DFT results

amorphous HfO2 with 6.7 F per nm², surface Hf atom (bonded to 3 O and 3 F, and to Br of the adsorbate; 2.7 Å below the adsorbate-free surface's top heavy atom) beside intact adsorbed HBr, coverage 0.84 per nm² | PBEsol ΔSCF on r²SCAN+rVV10 geometries (remark: its lab check passed, but had no case like this; one small patch, and a learned potential made the glass; the surface is metastable, as it has a lower form; its calibration, in a metal, may not carry over; at best metastable, as a reacted form is lower; a bond of the surface opens; less sure for a transition metal in a compound) | core-level Hf 4f7/2 binding energy (from the vacuum level of the adsorbate-free surface, calibrated to one measured line): 22.19 eV